Computed values

With r²SCAN-D4/SMD//B3LYP-D4, we obtain for the breaking of the Si-O bond in a cluster model of SiO2, SiF3-OSi(OH)3, on reaction with F⁻ in the aqueous phase (no extra explicit waters, [etchant] = 1 mol/L, by an associative mechanism) (remark: this method missed its lab check; rough, as its top isn't a saddle; with so few waters the barrier may be far off) a ΔG‡ at 25 °C (maximum rise in G from the reactants or any prior minimum) of 141.1 kJ/mol and a base-10 logarithm of the per-bond Eyring rate in s⁻¹ at 25 °C and an etchant concentration of 1 mol L⁻¹ of -11.9.
With LAK on r²SCAN geometries, we obtain for As-site-doped AlAs (F-43m) with 6.8×10²⁰ Se atoms per cm³ (3.12% of that sublattice) (periodic neutral impurities, r2SCAN lattice of the undoped host, spin-orbit coupling neglected) (remark: the same calculation in HSE06 missed its lab check) a calculated band gap change of the undoped host at the same electron concentration in a jellium background of -0.002 eV, an electron optical effective mass (undoped host, same electron concentration, jellium background) of 0.433 mₑ and an unscreened plasma energy ħω_p of the undoped host at the same electron density in jellium of 1.48 eV.